Relaxed structures from a DFT study of interstitial H near the interface of amorphous Al2O3 on SnO(001)

They can include metastable forms and reference structures, such as a clean host or a free molecule. Learned potentials proposed many of the starting structures, and made any amorphous part.

A periodic cell (Al100HO246Sn96, charge -1), relaxed in HSE06+D3(BJ):
443
Lattice="10.7281 10.7281 0 -10.7281 10.7281 0 0 0 28.4067" pbc="T T T"
Sn -0.585 15.457 1.428
Sn 7.209 7.35 1.616
Sn -3.551 12.728 1.58
Sn 1.83 2.055 1.75
Sn -0.682 4.732 1.661
Sn -3.528 7.375 1.661
Sn -1.019 10.12 1.659
Sn 9.697 10.117 1.667
Sn 7.15 12.689 1.696
Sn 1.839 12.783 1.705
Sn 4.653 15.375 1.671
Sn -6.028 15.391 1.764
Sn 1.882 18.221 1.843
Sn 1.878 7.489 1.872
Sn -6.444 10.049 1.901
Sn 4.296 10.005 1.907
O -1.865 13.9 2.169
O -1.881 16.883 2.389
O -2.069 3.36 2.704
O 3.352 16.817 2.726
O 0.318 0.758 2.788
O -2.035 6.037 2.776
O 3.345 6.085 2.796
O -5.015 8.639 2.788
O 8.353 8.742 2.845
O 0.347 8.828 2.822
O 5.676 11.334 2.842
O 0.324 11.5 2.767
O 0.329 19.546 2.804
O 3.346 3.395 2.927
O -4.71 5.964 2.862
O 0.653 6.146 2.904
O -2.318 8.714 2.887
O 5.665 8.66 2.873
O -5.118 11.309 2.912
O -2.431 11.402 2.879
O 3.317 14.109 2.868
O 0.646 14.204 2.905
O 0.731 16.885 2.928
O 0.609 3.429 2.954
O 2.988 11.43 3.003
O 8.354 11.429 2.977
O -7.769 11.451 3.042
O -4.645 13.991 3.012
O 5.981 14.003 2.952
O -4.64 16.716 2.967
O -7.705 8.738 3.162
O 3.007 8.723 3.198
Sn -0.93 12.906 3.809
Sn -0.889 18.061 3.862
Sn -0.9 2.06 3.984
Sn -3.377 4.659 3.954
Sn -6.154 7.296 4.023
Sn -0.879 7.419 3.977
Sn 7.058 10.012 4.014
Sn -3.668 10.054 3.994
Sn -3.335 15.365 4.027
Sn 1.965 15.467 4.002
Sn 1.943 4.732 4.053
Sn 4.572 7.301 4.088
Sn -9.141 10.135 4.086
Sn 1.592 10.159 4.081
Sn -6.203 12.742 4.094
Sn 4.505 12.747 4.05
H -4.55 15.495 5.425
Sn -0.796 4.628 6.515
Sn 4.459 4.602 6.531
Sn -3.546 7.284 6.511
Sn 7.153 7.269 6.499
Sn -6.354 9.969 6.527
Sn -0.979 9.989 6.506
Sn 4.378 9.97 6.527
Sn 9.748 9.979 6.508
Sn 7.138 12.649 6.514
Sn -3.608 12.651 6.495
Sn 1.774 12.697 6.516
Sn 4.574 15.335 6.509
Sn -0.764 15.352 6.473
Sn 1.815 18.047 6.518
Sn 1.794 1.981 6.586
Sn 1.83 7.302 6.571
O 0.368 0.622 7.629
O -2.176 3.261 7.609
O -2.144 5.949 7.643
O -4.98 8.611 7.613
O 5.756 8.622 7.604
O 0.39 8.66 7.631
O -5.001 11.287 7.617
O 0.348 11.345 7.612
O 5.714 11.297 7.636
O -2.169 13.994 7.561
O 3.206 14.019 7.631
O -2.144 16.664 7.601
O 3.241 16.688 7.611
O 0.375 19.392 7.625
O -4.808 5.933 7.696
O 5.865 5.949 7.704
O 0.522 5.975 7.71
O -2.289 8.629 7.713
O 8.43 8.614 7.698
O -7.675 11.299 7.72
O -2.336 11.317 7.692
O 3.023 11.346 7.693
O 8.4 11.306 7.707
O -4.89 13.969 7.701
O 0.52 14.018 7.748
O 5.881 13.976 7.723
O 0.567 16.716 7.709
O 3.124 3.235 7.828
O 0.475 3.306 7.751
O 3.162 6 7.783
O -7.661 8.627 7.759
O 3.093 8.671 7.773
Sn -3.503 15.32 8.744
Sn -0.919 1.928 8.789
Sn -3.479 4.594 8.793
Sn -6.226 7.275 8.792
Sn -0.877 7.299 8.798
Sn 4.51 7.294 8.834
Sn 7.065 9.947 8.784
Sn -9.03 9.978 8.805
Sn -3.663 9.966 8.783
Sn 1.698 10.003 8.798
Sn -6.255 12.629 8.839
Sn -0.921 12.668 8.768
Sn 4.458 12.652 8.796
Sn 1.896 15.359 8.796
Sn -0.883 18.013 8.78
Sn 1.827 4.633 8.884
Sn -0.783 4.465 11.239
Sn 1.795 12.557 11.248
Sn -0.77 15.194 11.229
Sn 1.795 1.824 11.255
Sn -3.575 7.237 11.295
Sn 1.912 7.239 11.286
Sn 7.155 7.239 11.282
Sn -6.343 9.901 11.339
Sn -0.985 9.932 11.278
Sn 4.386 9.908 11.34
Sn 9.743 9.928 11.277
Sn -3.59 12.566 11.298
Sn 7.132 12.567 11.314
Sn -6.097 15.266 11.274
Sn 4.637 15.264 11.268
Sn 1.913 17.964 11.278
O 0.334 11.251 12.35
O -7.475 13.903 12.323
O 3.254 13.906 12.312
O -2.062 16.577 12.345
O 0.336 0.518 12.35
O -2.137 3.164 12.386
O -2.071 5.854 12.359
O 0.613 5.878 12.417
O 3.294 5.877 12.389
O 0.383 8.546 12.377
O -4.95 8.574 12.431
O 5.782 8.576 12.421
O -5.023 11.245 12.444
O -2.129 13.897 12.367
O 0.62 16.604 12.412
O 3.296 16.603 12.375
O 0.381 19.271 12.372
O 0.551 3.179 12.462
O -4.745 5.874 12.479
O -7.712 11.245 12.505
O -2.356 11.196 12.484
O 5.702 11.248 12.459
O 8.371 11.191 12.484
O 3.01 11.253 12.501
O -4.814 13.928 12.521
O 0.556 13.911 12.459
O 5.91 13.928 12.536
O -4.743 16.601 12.467
O -2.266 8.5 12.582
O 8.462 8.495 12.582
O -7.649 8.554 12.588
O 3.086 8.562 12.591
Sn -0.823 17.894 13.35
Sn -0.824 7.17 13.354
Sn 1.962 4.482 13.503
Sn 1.968 15.211 13.499
Sn -0.872 1.856 13.6
Sn -3.444 4.517 13.609
Sn -9.036 9.927 13.631
Sn -3.668 9.909 13.627
Sn 1.692 9.936 13.631
Sn 7.061 9.902 13.629
Sn -6.271 12.601 13.619
Sn -0.873 12.59 13.595
Sn 4.448 12.606 13.623
Sn -3.436 15.245 13.593
Sn -6.206 7.195 13.656
Sn 4.527 7.202 13.654
O -0.249 4.56 15.643
O -0.247 15.287 15.643
Al -0.331 6.522 15.886
Al -0.33 17.249 15.884
O 1.502 6.261 16.072
O 1.503 16.989 16.071
O -7.652 8.8 16.435
O 3.077 8.8 16.435
Al 1.364 4.537 16.538
Al 1.365 15.265 16.539
O 0.095 8.201 16.672
O 0.095 18.928 16.671
O -1.786 6.058 16.93
O -1.785 16.785 16.928
O 2.57 3.467 17.021
Al 1.869 7.722 16.959
O 2.571 14.196 17.022
Al 1.868 18.45 16.959
Al -1.19 4.389 17.126
Al -1.189 15.116 17.125
O 0.549 1.605 17.337
O -1.846 10.774 17.327
O 8.881 10.774 17.327
O 0.549 12.334 17.337
O -2.088 2.978 17.612
Al -6.867 9.782 17.597
Al 3.86 9.782 17.597
O -2.088 13.706 17.612
Al -0.862 9.293 17.652
O -4.916 14.762 17.692
O 5.813 14.763 17.692
Al -0.863 20.02 17.651
Al -8.554 12.726 17.819
Al 2.174 12.727 17.82
Al -1.04 1.519 17.908
O -7.353 11.425 17.901
O 3.375 11.425 17.902
Al -1.04 12.247 17.909
O -2.421 8.541 17.976
O 8.307 8.541 17.975
O -5.078 9.406 17.986
O 5.65 9.407 17.986
O 0.289 4.717 18.07
O 0.29 15.445 18.07
Al -3.396 10.214 18.197
Al 7.331 10.214 18.197
Al -2.369 6.85 18.39
Al -3.764 13.707 18.4
Al 6.964 13.707 18.401
Al -2.369 17.578 18.389
O -6.358 6.689 18.502
O 4.37 6.689 18.501
O 1.727 7.112 18.658
O -4.019 11.963 18.715
O 6.708 11.963 18.715
O 1.727 17.84 18.658
O -3.97 6.636 18.919
O -3.97 17.364 18.918
Al -4.993 5.145 19.031
Al -5.192 7.904 18.982
Al 5.536 7.904 18.981
Al -4.992 15.873 19.03
O -7.671 9.318 19.117
O 3.057 9.318 19.116
O -0.025 9.432 19.22
O -0.025 20.159 19.219
Al 0.498 5.926 19.377
Al 0.498 16.654 19.377
O -1.147 1.229 19.625
O -1.27 6.198 19.595
O -1.147 11.959 19.626
O -1.27 16.926 19.594
Al 3.232 6.17 19.701
O -8.524 12.677 19.682
O 2.204 12.678 19.682
Al 3.232 16.898 19.702
O -3.655 4.083 19.823
Al -7.717 11.008 19.823
Al 3.01 11.009 19.823
O -3.654 14.811 19.823
Al 1.58 8.581 19.936
Al 1.58 19.309 19.936
O -3.055 10.114 19.978
O 7.673 10.114 19.978
O 1.891 5.024 20.197
O 1.89 15.752 20.198
O 4.559 5.148 20.432
O 4.558 15.876 20.433
Al -1.194 10.084 20.461
Al 9.534 10.084 20.461
Al -4.309 11.505 20.478
Al 6.418 11.506 20.478
O -5.05 8.396 20.706
O 5.678 8.396 20.705
O -6.172 11.321 20.654
O 4.555 11.321 20.654
Al 2.092 3.314 20.806
O 0.542 7.284 20.781
Al 2.092 14.042 20.807
O 0.542 18.013 20.782
O 2.99 7.362 21.039
O 2.99 18.09 21.04
Al -0.747 2.017 21.096
O -8.843 10 21.087
O 1.885 10.001 21.087
Al -0.747 12.746 21.097
O -1.796 8.472 21.312
O -1.797 19.2 21.312
Al -1.32 6.687 21.367
O -4.488 13.02 21.43
O 6.239 13.02 21.431
Al -1.32 17.416 21.367
Al -3.507 9.007 21.532
Al 7.22 9.008 21.531
O 0.564 3.068 21.581
Al -3.489 3.882 21.586
O 0.565 13.794 21.586
Al -3.489 14.609 21.585
O -1.886 3.149 21.824
O -0.667 11.125 21.846
O 10.061 11.124 21.845
O -7.173 13.898 21.798
O -1.885 13.879 21.826
O 3.555 13.899 21.799
O -2.865 5.806 21.903
Al -6.273 7.923 21.913
Al 4.455 7.923 21.913
O -2.865 16.534 21.903
Al -6.112 12.527 21.967
Al 4.615 12.527 21.968
Al 1.48 6.43 22.074
O -3.886 10.677 22.105
O 6.841 10.678 22.104
Al 1.48 17.159 22.076
Al 4.333 4.843 22.22
Al 4.332 15.571 22.221
O -0.154 5.591 22.34
O -0.154 16.319 22.341
O -5.747 6.49 22.723
O 4.981 6.489 22.723
Al -8.639 9.476 22.74
Al 2.089 9.477 22.74
Al -0.626 3.909 22.911
O 2.623 5.288 22.893
Al -0.625 14.639 22.913
O 2.623 16.017 22.896
O -6.88 9.215 22.96
O 3.848 9.214 22.96
O -4.726 15.048 23.004
O 6.001 15.049 23.004
Al -4.008 6.348 23.134
O -3.835 8.236 23.088
O 6.89 8.236 23.086
Al -4.008 17.076 23.133
O 1.486 7.845 23.225
O 1.486 18.571 23.228
O -6.347 11.805 23.55
Al -0.236 0.566 23.567
Al -3.363 11.334 23.614
Al -0.235 11.294 23.567
Al 7.363 11.336 23.613
O 4.378 11.804 23.55
O -9.37 10.606 23.833
O 1.359 10.607 23.834
O -0.238 2.296 23.9
O -0.242 13.023 23.905
O -1.804 10.673 24.11
O 8.922 10.675 24.108
O -3.45 12.992 24.114
O 7.276 12.994 24.115
O -1.619 4.393 24.326
O -1.616 15.124 24.329
Al -6.073 9.973 24.355
Al 4.654 9.973 24.355
Al 2.649 4.82 24.621
O -6.743 14.391 24.638
O 3.984 14.392 24.638
Al 2.649 15.548 24.624
Al -4.88 14.07 24.668
Al 5.848 14.073 24.668
O -3.591 6.625 24.834
O -4.328 10.39 24.817
O 6.398 10.393 24.817
O -3.588 17.354 24.831
Al 1.44 7.438 24.931
Al -3.808 8.433 24.891
Al 6.919 8.433 24.888
Al 1.442 18.165 24.935
Al -7.006 12.545 25.087
Al 3.722 12.546 25.088
O 1.064 4.293 25.179
O -5.603 8.398 25.237
O 5.127 8.4 25.24
O 1.064 15.02 25.181
Al -2.352 2.983 25.406
O 2.878 6.429 25.4
O -0.067 6.709 25.437
Al -2.349 13.711 25.401
O 2.882 17.156 25.405
O -0.065 17.437 25.446
Al 0.48 2.542 25.54
Al 0.48 13.269 25.545
O -7.136 10.614 25.624
O 3.593 10.613 25.627
Al -0.652 5.018 25.682
O -8.649 12.554 25.68
O 2.079 12.553 25.683
Al -0.648 15.746 25.687
O 1.426 8.9 25.804
Al -9.054 10.716 25.798
Al 1.675 10.715 25.801
O 1.43 19.628 25.804
O -0.057 0.569 25.91
O -3.757 4.021 25.882
Al -1.658 10.583 25.893
Al 9.068 10.585 25.891
O -0.056 11.298 25.917
O -5.446 12.759 25.877
O 5.282 12.761 25.876
O -3.753 14.746 25.88
O -2.265 8.846 26.007
O 8.457 8.848 26.002
Al -3.673 5.704 26.331
Al -6.416 7.21 26.289
Al 4.309 7.205 26.283
Al -3.677 16.429 26.326
O -0.883 3.308 26.423
Al -4.426 11.463 26.423
Al 6.301 11.465 26.419
O -2.721 11.896 26.409
O 8.005 11.898 26.407
O -0.885 14.035 26.425
Al -1.144 18.27 26.65
Al -1.138 7.536 26.652
O -1.962 5.96 26.833
O -1.969 16.692 26.84
O -5.191 6.219 26.967
O 5.525 6.2 26.951
O -7.309 8.242 27.42
O 3.42 8.238 27.418
Al -6.864 9.996 27.398
Al 3.867 9.993 27.403
Al 1.596 8.674 27.601
O -5.219 10.487 27.568
O 5.505 10.509 27.579
Al 1.589 19.408 27.604
O -8.62 10.405 27.666
O 2.111 10.399 27.67
O -0.047 8.118 27.86
O -0.066 18.879 27.854
